First-principles data

r2SCAN+rVV10 predicts that Sc/Mo co-doped tetragonal Hf<sub>0.5</sub>Zr<sub>0.5</sub>O<sub>2</sub> (P42/nmc) with 12.5% Sc and 6.25% Mo on the cation sites (cell and ions relaxed to zero stress, single Hf<sub>13</sub>Zr<sub>13</sub>Sc<sub>4</sub>Mo<sub>2</sub>O<sub>64</sub> SQS cell) has a density of 7.660 g cm⁻³ and an effective polar optical phonon frequency of 221 cm-1. DFT (PBEsol) gives the amorphous phase of Ru<sub>30</sub>W<sub>45</sub>N<sub>25</sub> (structure obtained by quenching the liquid) (remark: a learned potential made the glass) a density of 14.9 g cm⁻³. rev-vdW-DF2 gives solid CB4F6O (SMILES [O+]#C[B-](B(F)F)(B(F)F)B(F)F) (molecular solid, space group: P21/c, formula units per primitive cell: 8) a density of 1.861 g cm⁻³, a lattice parameter along the unique axis of 11.201 Å and a lowest optical phonon frequency at Γ of 20 cm-1. rev-vdW-DF2 gives solid Y(C17H29)2(BH4) (C17H29 has SMILES CC(C)(C)c1cc(C(C)(C)C)[c-](C(C)(C)C)c1) (molecular solid in C2/c, primitive cell of 2 formula units, assumed to pack like the corresponding thulium compound) a density of 1.171 g cm⁻³ and a lattice parameter along the unique axis of 16.007 Å.